Calculated properties

Within G0W0 with the Bethe-Salpeter equation (from r²SCAN), AlSi2B4O5N4(OH) [P-1] (remark: estimated for the indirect exciton, with the direct one at 5.79 eV) is found to have a theoretical optical gap by G0W0 and the Bethe-Salpeter equation of 5.03 eV. Within r²SCAN, a (10-1)-oriented Sr3LaSc8O16 surface [Pm] is found to have a surface energy of 1.39 J/m2.